Q: What does r2SCAN give for orthorhombic RuMo$_2$Al (Ama2)?
A: The λ is 0.602 and the electronic mean free path ℓ at 300 K is 3.715 nm.

Task: estimate the r2SCAN result for cubic MgAgSn (F$\bar{4}$3m).
Answer: λ 0.324 and electronic mean free path ℓ at 300 K 16.15 nm

Task: estimate the PBEsol result for orthorhombic VMo (Cmmm).
Answer: λ 0.339 and electronic mean free path ℓ at 300 K 10.21 nm

Task: estimate the r2SCAN result for monoclinic Ti$_3$MoAl$_4$ (C2/m).
Answer: λ 0.410 and electronic mean free path ℓ at 300 K 5.582 nm

Q: What does r2SCAN give for orthorhombic TiNbCN (Pmma)?
A: The λ is 0.458 and the electronic mean free path ℓ at 300 K is 6.256 nm.

Q: What does PBEsol give for monoclinic ordered Zr$_{0.5}$Ti$_{0.5}$NbN (Pm) (keeping the ZrTiMo$_2$N$_2$ lattice)?
A: The λ is 0.264 and the electronic mean free path ℓ at 300 K is 7.548 nm.

Task: estimate the r2SCAN result for cubic Ti$_2$NbPd (Fm$\bar{3}$m) (remark: doubtful: two programs disagree under PBEsol).
Answer: λ 0.857

Q: What does r2SCAN give for NbVB4 (Pmmm) (1 + 1 superlattice)?
A: The λ is 0.813 and the electronic mean free path ℓ at 300 K is 5.334 nm.

Task: estimate the r2SCAN result for Cu7In (Fm-3m) (on the lattice of Pt7In).
Answer: λ 0.679 and electronic mean free path ℓ at 300 K 6.815 nm

Task: estimate the r2SCAN result for ZrTi3Cu4 (P4mm) (remark: doubtful).
Answer: λ 0.343

Task: estimate the r2SCAN result for cubic TiV$_4$W (F$\bar{4}$3m) (remark: doubtful).
Answer: λ 1.756 and electronic mean free path ℓ at 300 K 1.245 nm

Task: estimate the r2SCAN result for cubic Ir$_2$ZnGe (Fm$\bar{3}$m) (remark: doubtful).
Answer: λ 0.406

Task: estimate the PBEsol result for orthorhombic PtCu (Cmcm).
Answer: λ 0.274 and electronic mean free path ℓ at 300 K 10.03 nm

Q: What does r2SCAN give for orthorhombic Ta$_3$Pd (Cmmm)?
A: The λ is 0.728 and the electronic mean free path ℓ at 300 K is 3.848 nm.

Task: estimate the r2SCAN result for orthorhombic YMgAl (Imma) (keeping the CaMgAl lattice).
Answer: λ 0.415 and electronic mean free path ℓ at 300 K 4.978 nm

Q: What does r2SCAN give for orthorhombic TaIr (Cmcm)?
A: The λ is 0.616 and the electronic mean free path ℓ at 300 K is 6.838 nm.